DFT results

| crystal | symmetry | system | method | remark | result |
|---|---|---|---|---|---|
| In6GaPAs6 | Imm2 | Sn(In) (site 4 of 6), site fraction 1/12 | DFT (LDA) | - | calculated gap between filled and empty levels 0.000 eV |
| Si2GeSn | Ama2 | (100) slab, 10.0 Å layer with hydrogen surface passivation | DFT-r2SCAN | - | electron affinity 3.59 eV |
| Ta3In2Se6 | R32 | (10-11) slab, thickness t = 15.1 Å | DFT-PBEsol | - | work function 4.11 eV |
| Ta5VMo4 | P4/mmm | (110) surface, 4.5 Å film | DFT-r2SCAN | - | work function 4.51 eV |
| RhPtGe2 | Pmn21 | Ag substituting for Rh, 1 in 8 | DFT-r2SCAN | - | density of states within about 0.4 eV of the Fermi level 0.252 states/eV per atom |
| In4GaP5 | I-4 | - | DFT-PBEsol | - | lowest optical phonon at the zone centre (negative if imaginary) 76.02 cm⁻¹ |
| Ca2AgAuAs2 | - | (11-20) film, about 9 Å thick, with Li for the outermost Ag | DFT-PBEsol | - | electron affinity 3.28 eV |
| Rb2CdSnCl6 | R-3 | (10-10) surface, 8.7 Å film | DFT-r2SCAN | - | ionization energy 6.51 eV |
| Zr5Ge3O | P-31m | Hf substituting for Zr (8-fold site), 1 in 30 | SCAN | doubtful: it includes the strain energy of another functional's geometry | substitution energy 0.17 eV |
| Sc4GeCBi | P2_1/m | neutral Ge(i), 28-site supercell, all Δμ = 0 relative to the elemental phases | MS-B86bl | doubtful: it includes the strain energy of another functional's geometry | defect formation energy 0.66 eV |
| MgCdZn8Te10 | P1 | neutral Vac(Zn) (site 2 of 8), 40-site supercell, all Δμ = 0 relative to the elemental phases | DFT-r2SCAN | - | defect formation energy 2.66 eV |
| PdNi3Se6 | R3 | neutral Pd(Ni) (site 3 of 3), 30-atom supercell | DFT-r2SCAN | - | mean outward shift of the defect site's first shell of neighbours 0.098 Å; largest shift of a host atom 0.103 Å |
| W2S3Te | C2/m | sheet, 3 layers | BEEF-vdW | doubtful | ionization energy 5.54 eV |
| Hf3Zr2CN4 | C2/m | Pb(Zr), site fraction 1/6 | DFT-r2SCAN | - | density of states within about 0.4 eV of the Fermi level 0.258 states/eV per atom |
| FeSc2Si2 | Immm | - | PBEsol+DMFT | - | calculated band gap 0.00 eV |
| AgSeSTaO7 | Ama2 | - | r2SCAN+D3(BJ) | - | hole mass (harmonic mean over directions) 4.084 m_e; energy of mixing from AgSe2TaO7 and AgS2TaO7 in the Cmcm structure 2.609 meV/atom |
| CdHgZnS3 | P21 | (100) surface, 6.0 Å film | DFT-PBEsol | - | surface energy 0.36 J/m2 |
| Ni2SiO4 (dinickel orthosilicate) | Fd-3m | Be(Ni), with 25% beryllium | DFT-r2SCAN | - | calculated widest gap near the Fermi level 2.286 eV; calculated gap between filled and empty levels 2.286 eV |
| Zr2In | C2/m | (001) slab, thickness t = 13.8 Å | PET-MAD-S 1.6 (machine-learned potential) | - | surface energy 1.57 J/m2 |
| Ga3Se2S | P3m1 | P(S) (site 2 of 2), site fraction 1/6 | SevenNet-0+D3(BJ) (machine-learned potential) | - | substitution energy 1.27 eV |
| PdCo7Si2Ge2 | Pm | neutral Vac(Ge) (site 2 of 2), 24-atom supercell | DFT-r2SCAN | - | density of states within about 0.4 eV of the Fermi level 0.578 states/eV per atom; spin polarisation near the Fermi level -41.41 %; net spin moment of the cell 16.26 μB; largest spin moment on one atom 1.782 μB |
| ZrIr2In | P4/mmm | Ta(Zr), site fraction 1/8 | r2SCAN+SOC | - | density of states within about 0.4 eV of the Fermi level 0.391 states/eV per atom |
| TiNbCAs | P-6m2 | - | r2SCAN-L | - | density of states within about 0.4 eV of the Fermi level 0.339 states/eV per atom |
| demicheleite-(I) (BiSI) | Pnma | neutral S interstitial, 24-atom cell, from the pure elements | DFT (LDA) | - | defect formation energy 1.21 eV |
| Ta6Mo | R-3m | Nb(Ta) (next to 3 Mo and 11 Ta), site fraction 1/24 | MACE-MPA-0 (machine-learned potential) | - | substitution energy 0.07 eV |
| Ag2AlBSe4 | I-4 | (100) slab, thickness t = 14.4 Å | HSE03 | - | electron affinity 4.69 eV |
| Ti3NTe | Cmcm | neutral Te-on-Ti antisite (site 1 of 2), 30-atom cell, from the pure elements | r2SCAN+SOC | doubtful: it includes the strain energy of another functional's geometry | defect formation energy 5.15 eV |
| La2Te3MoO12 | Pnma | Bi(Te) (6-fold site), site fraction 1/12 | PBEsol+SOC | - | net spin moment of the cell 0.990 μB; largest spin moment on one atom 0.235 μB; largest orbital moment on one atom, in size 0.006 μB |
| In8N4P2SbAs | Cm | - | DFT-r2SCAN | - | calculated band gap 0.00 eV |
| Hf2Al | I4/mcm | (100) slab, thickness t = 10.1 Å | DFT-PBEsol | - | surface energy 2.18 J/m2 |
| Ag2BrCl3 | Pm | nanosheet, 1L nanosheet | rVV10 | - | density of states within about 0.2 eV of the Fermi level 1.165 states/eV per atom |
| NaAcPo2 | R-3m | (11-20) slab, thickness t = 12.0 Å | DFT-HSE06 | - | electron affinity 2.82 eV |